First-principles data

With Boltzmann equation in PET-MAD, on a structure that the potential relaxed and DFT didn't, we obtain for MgSb2O6 (space group P42/mnm) (temperature: 300, grain: 100) a MLIP-BTE ⟨κ_lat⟩ at 300 K of 27.51 W/m·K, a MLIP-BTE lattice thermal conductivity κL in the best-conducting direction at 300 K of 30.02 W/m·K, a lattice contribution to the thermal conductivity at 300 K, minimized over direction (Boltzmann equation, ML interatomic potential) of 26.25 W/m·K, a max-to-min anisotropy ratio of the phonon thermal conductivity at 300 K from BTE calculations with a machine-learned force field of 1.14, a direction-averaged LTC in the isotopically pure limit at 300 K (MLP-based phonon BTE) of 27.87 W/m·K and a mean ratio of phonon linewidth to phonon frequency at 300 K from the Boltzmann equation with MLIP force constants of 0.70 %.

Calculations on MgMnTe2 (space group I-42d) (temperature: 300) with Boltzmann equation in PET-OMat, on a structure that the potential relaxed and DFT didn't yield a MLIP-BTE ⟨κ_lat⟩ at 300 K of 10.46 W/m·K, a MLIP-BTE lattice thermal conductivity κL in the best-conducting direction at 300 K of 10.52 W/m·K, a lattice contribution to the thermal conductivity at 300 K, minimized over direction (Boltzmann equation, ML interatomic potential) of 10.43 W/m·K, a max-to-min anisotropy ratio of the phonon thermal conductivity at 300 K from BTE calculations with a machine-learned force field of 1.01, a direction-averaged LTC in the isotopically pure limit at 300 K (MLP-based phonon BTE) of 10.72 W/m·K and a mean ratio of phonon linewidth to phonon frequency at 300 K from the Boltzmann equation with MLIP force constants of 1.16 %.

Calculations on Zn2Al2S5 (space group C2) (temperature: 300, grain: 20) with Boltzmann equation in PET-MAD, on a structure that the potential relaxed and DFT didn't yield a MLIP-BTE ⟨κ_lat⟩ at 300 K of 8.54 W/m·K, a MLIP-BTE lattice thermal conductivity κL in the best-conducting direction at 300 K of 9.79 W/m·K, a lattice contribution to the thermal conductivity at 300 K, minimized over direction (Boltzmann equation, ML interatomic potential) of 7.89 W/m·K, a max-to-min anisotropy ratio of the phonon thermal conductivity at 300 K from BTE calculations with a machine-learned force field of 1.24, a direction-averaged LTC in the isotopically pure limit at 300 K (MLP-based phonon BTE) of 8.69 W/m·K and a mean ratio of phonon linewidth to phonon frequency at 300 K from the Boltzmann equation with MLIP force constants of 1.24 %.

Calculations on disilicon dinitride oxide (Si2ON2) (space group Cmc21) (temperature: 300) with Boltzmann equation in PET-MAD, on a structure that the potential relaxed and DFT didn't yield a MLIP-BTE ⟨κ_lat⟩ at 300 K of 80.95 W/m·K, a MLIP-BTE lattice thermal conductivity κL in the best-conducting direction at 300 K of 86.47 W/m·K, a lattice contribution to the thermal conductivity at 300 K, minimized over direction (Boltzmann equation, ML interatomic potential) of 73.60 W/m·K, a max-to-min anisotropy ratio of the phonon thermal conductivity at 300 K from BTE calculations with a machine-learned force field of 1.17, a direction-averaged LTC in the isotopically pure limit at 300 K (MLP-based phonon BTE) of 82.19 W/m·K and a mean ratio of phonon linewidth to phonon frequency at 300 K from the Boltzmann equation with MLIP force constants of 0.37 %.

Calculations on Sc4V2O9 (space group P-3c1) (temperature: 300, grain: 50) with Boltzmann equation in PET-OMat, on a structure that the potential relaxed and DFT didn't (remark: without scattering by spins) yield a MLIP-BTE ⟨κ_lat⟩ at 300 K of 7.87 W/m·K, a MLIP-BTE lattice thermal conductivity κL in the best-conducting direction at 300 K of 8.12 W/m·K, a lattice contribution to the thermal conductivity at 300 K, minimized over direction (Boltzmann equation, ML interatomic potential) of 7.74 W/m·K, a max-to-min anisotropy ratio of the phonon thermal conductivity at 300 K from BTE calculations with a machine-learned force field of 1.05, a direction-averaged LTC in the isotopically pure limit at 300 K (MLP-based phonon BTE) of 8.04 W/m·K and a phonon thermal conductivity along a at 300 K from the BTE with MLIP force constants of 7.74 W/m·K.

With Boltzmann equation in PET-MAD, on a structure that the potential relaxed and DFT didn't, we obtain for Zn2SiO4 (space group Pnma) (temperature: 300) a MLIP-BTE ⟨κ_lat⟩ at 300 K of 2.42 W/m·K, a MLIP-BTE lattice thermal conductivity κL in the best-conducting direction at 300 K of 3.14 W/m·K, a lattice contribution to the thermal conductivity at 300 K, minimized over direction (Boltzmann equation, ML interatomic potential) of 1.39 W/m·K, a max-to-min anisotropy ratio of the phonon thermal conductivity at 300 K from BTE calculations with a machine-learned force field of 2.27, a direction-averaged LTC in the isotopically pure limit at 300 K (MLP-based phonon BTE) of 2.45 W/m·K and a mean ratio of phonon linewidth to phonon frequency at 300 K from the Boltzmann equation with MLIP force constants of 4.43 %.